First-principles data

bare GaAs(110) surface, surface As atom (bonded to H and 3 Ga; 0.4 Å below the adsorbate-free surface's top heavy atom) beside reacted HCl (split into Cl (on Ga) and H (on As)), coverage 0.74 per nm² / HSE06 ΔSCF on r²SCAN+rVV10 geometries (remark: its lab check passed, but had no case like this; its calibration, in a metal, may not carry over; other products may be lower) / As 3d5/2 core-electron binding energy (CEBE) from the adsorbate-free substrate's vacuum level on a scale anchored to one measured line 46.57 eV